Crystal; Space group; Case; Functional; γ_surf [J m-2]
Sr3Cu2Ga4; C2/m; (20-1) surface, ending in half a plane of Sr over Cu; r²SCAN; 0.88
(010) Hg4Se3Te surface; Pmn2_1; outermost layer HgTe, subsurface HgSe; r2SCAN+rVV10; 0.24
Ca3Ni4Ga4; I-43m; (110) surface, ending in half a plane of Ca over Ga; r²SCAN; 1.28
(010) Bi2Sr2Zn surface; Ibam; outermost layer Sr, subsurface Bi; r2SCAN+rVV10; 0.47
(100) LiNdO6Ti2 surface; Pmc2_1; outermost layer a half-occupied layer of LiO, subsurface O; r²SCAN; 1.24
(110) CoGa6La2 surface; Fm-3m; outermost layer 2 Ga, subsurface La2CoGa2; r²SCAN; 1.09
(001) Rh2Si2Yb surface; I4/mmm; outermost layer a half-occupied layer of Yb, subsurface Si; r²SCAN; 1.64
(21-34) HfNb3O6 surface; R-3; outermost layer Hf0.5Nb0.5O2 (out of HfNb3O6), subsurface Hf0.5Nb2.5O4 (out of HfNb3O6) and HfNb3O6; r²SCAN; 1.43
FeCo3Ga4; P4/mmm; (001) surface, ending in half a plane of Fe over Ga; r²SCAN; 2.07
Sr5In2P6; Pbam; (010) surface, ending in P over Sr, In and P; r2SCAN+rVV10; 1.09
(001) Cu10Hg3S20Sn5Zn2 surface; C2; outermost layer a half-occupied layer of Hg, subsurface S, Cu, S, Sn, S, Cu, S, Hg, S, Cu, S, Sn and S; r²SCAN; 0.48
LiSbS2; R-3; (4-1-32) surface, ending in half a plane of Li6Sb6S10 over S; r²SCAN; 0.35
(110) GaMg2N4Sb surface; Pmn2_1; outermost layer GaN, subsurface MgN; r²SCAN; 1.44
(10-11) Bi2Br9Cs3 perovskite surface; -; outermost layer a half-occupied layer of Br, subsurface CsBr; r2SCAN+rVV10; 0.19
RhSb; Pnma; (101) surface, ending in Sb over Rh2Sb; r²SCAN; 0.97
(0001) C2O6SrZn surface; R-3; outermost layer a half-occupied layer of Zn, subsurface CO3; r²SCAN; 0.67
(011) Ag2Sr surface; Imma; outermost layer SrAg, subsurface Ag; r²SCAN; 0.60
NbSiAs; P4/nmm; (101) surface, ending in As over Si; r²SCAN; 1.91
(101) Gd3O7Ru surface; Cmcm; outermost layer a half-occupied layer of O, subsurface O and O; r²SCAN; 1.18
(100) Ag2Y3Zn9 surface; Immm; outermost layer Ag2Y3Zn9, subsurface Ag2Y3Zn9; r²SCAN; 1.30
(310) Ge5SeTe4 surface; I4/mmm; outermost layer Ge5SeTe4, subsurface Ge5SeTe4; r2SCAN+rVV10; 0.38
(101) CuLaMgS3 surface; P2_1/m; outermost layer S, subsurface Mg; r²SCAN; 0.80
(110) Ba2O6TeZn surface; Fm-3m; outermost layer 2 O, subsurface Ba2ZnTeO2; r²SCAN; 1.07
(110) defect chalcopyrite Al2Te4Zn surface; -; outermost layer a half-occupied layer of AlTe2, subsurface Te; r2SCAN+rVV10; 0.64
(010) BaBeFO4P surface; Cc; outermost layer O, subsurface O; r²SCAN; 0.67
YO(OH); P21/m; (001) surface, ending in O over H; r²SCAN; 0.42
(201) Mg3N2 surface; Ia-3; outermost layer a half-occupied layer of Mg, subsurface Mg (out of Mg2N), N, MgN (out of Mg2N), a half-occupied layer of Mg and Mg; r²SCAN; 1.89
(001) C2NTi3 surface; Immm; outermost layer a half-occupied layer of TiN, subsurface TiC; r²SCAN; 2.45
Ba3ZrSn2O9; P-3m1; (01-12) surface, ending in half a plane of O over BaSnO, 2 O and BaZrO; r²SCAN; 1.28
(001) LaNiSb2 surface; P4/nmm; outermost layer a half-occupied layer of Sb, subsurface La; r²SCAN; 0.82
(001) AlCa3P3 surface; Pnma; outermost layer a half-occupied layer of Ca, subsurface Ca; r²SCAN; 0.69
C4H6O7Sr; P21; (001) surface, ending in H (out of HO) over half a plane of O, H, Sr, half a plane of O, O (out of HO) and O; r2SCAN+rVV10; 0.44